{"formula": "polar orthorhombic HfO2 doped with 3.12% Sr (cation-site basis) with both compensating (1.56%) and uncompensated (1.56%) vacancies on the O sites", "case": "zero stress, single Hf31SrO62 SQS cell, homogeneous polarization switching with polar and spacer layers interchanged", "xc": "r2SCAN+rVV10", "remark": "not checked against measurements", "relative energy of the reversed state (initial state = 0, dopants not redistributed) [meV per formula unit]": 26.2, "½ΔP on switching, c-axis component [μC cm⁻²]": 50.1}
{"formula": "amorphous GeSe2 network", "case": "reaction Ge-Se + H2O → Ge-OH + H-Se of one molecule with one Ge-Se bond, lowest of all such bonds tested", "xc": "r2SCAN on r2SCAN+rVV10 geometries", "remark": "the same calculation in r2SCAN+rVV10 missed its lab check on reaction energies; a learned potential made the glass", "energy of the product minus that of the free molecule plus the empty glass [eV]": -0.10}
{"formula": "phosphorus-doped oxide (PSG) with 1 P per 8 Si (Si32P4O74 cell)", "case": "reaction P=O + H2 → P(H)-OH of one molecule with one P=O bond, one 1.45-Å P=O bond, selected as giving a low product energy, whose attacked P carries 4 O and whose double-bonded O carries 1 P", "xc": "rev-vdW-DF2 on r2SCAN+rVV10 geometries", "remark": "the same calculation in r2SCAN+rVV10 missed its lab check on reaction energies; the glass is a bond-switching model", "energy of the product minus that of the free molecule plus the empty glass [eV]": 0.59}
{"formula": "reaction AlCpCl2* → AlCl2* + (Cp)* on Al/Cu-terminated η2-CuAl(001) (axes b < c < a)", "xc": "rev-vdW-DF2", "d_TS(Al-C), breaking bond [Å]": 2.57, "ν‡ (magnitude of the imaginary frequency, fixed slab) [1/cm]": 101, "total net Bader charge of the adsorbed species in the TS geometry [e]": -1.35, "ZPE correction to the forward barrier [eV]": -0.04}
{"formula": "adsorbed SiICH3 on Si–Ti-terminated C54-TiSi2(131) (lattice constants ordered a < b < c)", "xc": "rev-vdW-DF2", "nearest-neighbor distance from adsorbate Si to surface Si [Å]": 2.39, "shortest adsorbate-to-substrate Si–Ti bond distance [Å]": 2.57, "shortest adsorbate-to-substrate I–Ti bond distance [Å]": 2.85, "C–H bond length in the adsorbate [Å]": 1.10, "C–Si bond length in the adsorbate [Å]": 1.90, "Si–I bond length in the adsorbate [Å]": 2.69}
{"formula": "NbF4I + HI → NbF3I2 + HF (gas-phase protonolysis)", "xc": "transition-state theory with Eckart tunneling on CCSD(T)//ωB97X-D3(BJ)", "remark": "the same calculation in ωB97M-V missed its lab check on rates; its basis overbinds saddles with such heavy atoms, so the barrier is probably too low", "common logarithm of the high-pressure limiting rate coefficient in cm³ molecule⁻¹ s⁻¹ at 100 °C": -19.1, "common logarithm of the high-pressure limiting rate coefficient in cm³ molecule⁻¹ s⁻¹ at 200 °C": -18.0, "common logarithm of the high-pressure limiting rate coefficient in cm³ molecule⁻¹ s⁻¹ at 300 °C": -17.2, "common logarithm of the high-pressure limiting rate coefficient in cm³ molecule⁻¹ s⁻¹ at 400 °C": -16.6}
{"formula": "bilayer of BiTeI (Te-Bi-I from the bottom) in AbC BaC stacking", "case": "stacking listed bottom to top, anions in uppercase", "xc": "r2SCAN+rVV10", "remark": "not checked against measurements", "calculated band gap [eV]": 1.45}
{"formula": "Rh", "sg": "Fm-3m", "case": "cleavage on the (311) plane, cut between atomic planes 1.15 Å apart", "xc": "PBEsol on rescaled r2SCAN geometries", "remark": "not checked against measurements; may be of another magnetic state", "work of cleavage into two relaxed (1×1) surfaces [J m⁻²]": 5.82, "ideal work of separation W_sep to create two unrelaxed surfaces [J m⁻²]": 6.05, "peak cohesive stress in unrelaxed cleavage, approximated by the stress at r2SCAN's peak-stress opening [GPa]": 36.3}
{"formula": "bare (111)-oriented copper surface", "case": "N atom (bonded to H, N and C, and to Cu of the surface) of intact adsorbed tBuNHNH2, at a coverage of 1.14/nm²", "xc": "RPBE ΔSCF on r2SCAN+rVV10 geometries", "remark": "its lab check passed, but had no case like this", "BE(N 1s) relative to the Fermi edge with single-line experimental calibration [eV]": 400.55}
{"formula": "4H-silicon carbide", "case": "B_Si-Sc_Si, 4H polytype, charge -1, spin 1/2, on the hexagonal site of Si and the quasi-cubic site of Si, about Cs symmetry, nucleus: C with 4 Si at 1.87 to 1.90 Å, 2.81 Å from the atom with the most spin, mean of 2 alike", "xc": "DD-PBE0 on HSE06 geometries", "carbon-13 contact hyperfine coupling [MHz]": 15.8, "dipolar ¹³C hyperfine coupling constant T (A∥ = a_iso + 2T) [MHz]": 5.58, "spin-up minus spin-down electron count in the atom's Voronoi cell [electrons]": 0.050}
{"formula": "product adduct in the gas-phase ligand-exchange reaction of IrF6 with Ga(CH3)3 to give Ir(CH3)F5 and Ga(CH3)2F", "case": "S = 3/2", "xc": "ωB97X-D3(BJ)", "N_α − N_β on the first reactant fragment": 2.03}
{"formula": "silicon", "case": "Pt_Si-Sn_Si, charge -1, spin 1/2, about C1 symmetry, nucleus: Pt with 3 Si at 2.31 Å and 1 Sn at 2.56 Å, part of the defect and with the most spin", "xc": "DFT-HSE06", "remark": "transition-metal guests' couplings missed their lab check; sensitive to the k-mesh; rough, as it's sensitive to the k-mesh; the orbital term is left out, and may be large", "anisotropic ¹⁹⁵Pt hyperfine coupling constant b (A∥ = a + 2b) [MHz]": 279}
{"formula": "gas-phase ligand exchange MoCp2Cl2 + AlCl3 → MoCpCl3 + AlCpCl2", "xc": "ωB97X-D3(BJ)", "remark": "spin-contaminated", "molar entropy of the transition structure for elementary step 1 of 2 on the singlet PES relative to the separated reactants (298 K, 1 bar) [J/(mol K)]": -197.6, "ΔZPVE (TS minus isolated reactants, singlet PES, step 1 of 2) [kJ mol⁻¹]": -1.1}
{"formula": "amorphous Ga-Zn oxide (Ga:Zn = 1:1)", "case": "O atom (bonded to 3 Ga; 2.56 Å from the defect) at interstitial H (charge +1; as a hydroxyl; nearest metals Ga at 2.3 Å, Ga at 2.3 Å, Zn at 2.4 Å, Ga at 2.7 Å and Zn at 3.0 Å)", "xc": "DFT-r2SCAN", "remark": "not checked against measurements; a learned potential made the glass; includes a lasting rearrangement of the glass; without the cell's charged background, about 0.2 eV higher per unit of positive charge; with the core hole its sign may differ", "initial-state O 1s core-level binding energy shift relative to the O average in the defect-free film [eV]": 0.21, "initial-state O 1s core-level binding energy shift relative to the same atom in the defect-free structure [eV]": 0.16}
{"formula": "the reaction Si2H6* → 2 SiH3* on Si-terminated PtSi(011) (axes b < a < c) precovered with 3.8 CH2CHCH2 per nm²", "case": "1.58 nm² cell", "xc": "r2SCAN+rVV10//rev-vdW-DF2", "remark": "not checked against measurements", "ΔE of reaction with adsorbates at infinite separation [eV]": -0.76}
{"formula": "F on O's site in amorphous In-Ga-Zn oxide (In:Ga:Zn = 2:3:1)", "case": "at an O site originally bonded to Ga at 1.84 Å, Ga at 1.85 Å, In at 2.16 Å", "xc": "DD-PBE0", "remark": "a learned potential made the glass; not checked against measurements; one site in one model", "Fermi level, counted upwards from the conduction band minimum, at which the ion takes two electrons and parts into a neutral O vacancy and a distant ion (charge +1) [eV]": 0.03}
{"formula": "aqueous peracetic acid–HF oxidation of the Si–Si bond of SiH(SiH3)F–SiH3 as a molecular model of silicon", "case": "3 extra explicit H2O, preassociated etchant at 1 mol/L, multistep oxidation", "xc": "LC-ωPBE-D3(BJ)/SMD//B3LYP-D4", "remark": "this method missed its lab check", "ΔG‡(25 °C, largest rise from reactants or any earlier minimum) [kJ mol⁻¹]": 96.5, "lg(k/s⁻¹) per bond from Eyring theory at 25 °C and c(preassociated etchant) = 1 mol/L": -4.1}
{"formula": "zinc-blende AlAs", "sg": "F-43m", "case": "Ge on Al's site next to a vacancy of Al, in the lowest form on its migration path", "xc": "DFT-r2SCAN", "remark": "not checked against measurements", "min eig(P_ij), elastic dipole tensor, q = -2, E_F − E_VBM = 0 (positive for expansion) [eV]": -5.5, "intermediate principal double-force moment of the defect (elastic dipole, positive = expansive), charge -2, Fermi level at the top of the valence band [eV]": -5.1, "largest principal value of the elastic dipole tensor in charge state -2 with the Fermi level at the VBM (positive for lattice expansion) [eV]": -4.8}
{"formula": "gaseous Fe(C5H4I)(C5H5) (C5H4I has SMILES Ic1cc[cH-]c1)", "case": "from the crystal with space group Pc, 4 formula units per primitive cell", "xc": "rev-vdW-DF2", "permanent electric dipole moment (μ) [D]": 1.92, "lowest ω_harm [1/cm]": 34, "mean bond length ⟨d(Fe–C)⟩ [Å]": 2.031}
{"formula": "HfSiO4", "sg": "I41/amd", "case": "F on O's site next to interstitial H, charge +1, spin 1/2, about C1 symmetry, nucleus: O with 1 Si at 1.64 Å, 1 H at 1.82 Å and 2 Hf at 2.14 to 2.29 Å, 1.82 Å from the atom with the most spin", "xc": "r2SCAN on HSE06 geometries", "remark": "this charge is never the stable one", "¹⁷O quadrupole coupling constant [MHz]": -2.24, "spin-up minus spin-down electron count in the atom's Voronoi cell [electrons]": 0.123}
{"formula": "A-lanthanum oxide", "case": "Cu_La defect, M_tot = 1 μ_B at q = -1, M_tot = 0 μ_B at q = -2", "xc": "DD-r2SCAN", "remark": "it has rearranged away from the named sites; one vibration describes it poorly; such values missed their lab check", "HR factor, q = -1, starting at the q = -2 geometry": 59, "effective harmonic phonon energy of the q = -1 potential energy curve in the -1/-2 configuration coordinate diagram [meV]": 26, "HR factor, q = -2, starting at the q = -1 geometry": 86, "effective harmonic phonon energy of the q = -2 potential energy curve in the -1/-2 configuration coordinate diagram [meV]": 22, "luminescence band width at 0 K for capture of an electron by the defect with charge -1 [eV]": 0.48}
{"formula": "additional Cl atom in a-Ru80P20", "case": "in one cell, at the highest saddle of the easiest endless path, with nearby atoms Ru 2.20, Ru 2.24, Ru 2.24, Ru 2.27, Ru 2.29, Ru 2.74 Å away, without zero-point energy", "xc": "DFT-r2SCAN", "remark": "not checked against measurements; for H in metallic glasses such barriers are mostly above the measured ones; a learned potential made the glass", "per-atom activation energy of the permeation coefficient with Cl2 gas as the reference state [eV]": 4.25}
{"formula": "a-InGaZnO (In:Ga:Zn = 1:4:1)", "case": "O atom (bonded to 2 In, 1 Ga and 1 Zn; to 1 In, 1 Ga and 1 Zn without the defect; 2.54 Å from the defect) at an O vacancy with one H 2.0 Å away (charge -1; as H on metal; the missing O was bonded to 1 In and 2 Ga; the metals nearest to the vacant site are Ga at 1.5 Å, In at 1.6 Å, Ga at 2.3 Å, Ga at 3.3 Å and Zn at 3.6 Å)", "xc": "DFT-r2SCAN", "remark": "such values missed their lab check; a learned potential made the glass; metals trap two of the electrons, and in HSE06 such forms are almost never as stable as charge +1", "nuclear quadrupole coupling constant C_Q of ¹⁷O [MHz]": -3.99, "EFG asymmetry parameter η": 0.64}
{"formula": "Al7BN8", "sg": "Cm, No. 8", "case": "P_N defect, ordered alloy, Wyckoff position 2a, neighbors: 1 B + 3 Al, mean distance 1.83 Å", "xc": "r2SCAN with HSE06 band edges", "remark": "such peaks were too low in GaN", "E_em (radiative e⁻ capture, initial charge +2) [eV]": 1.50}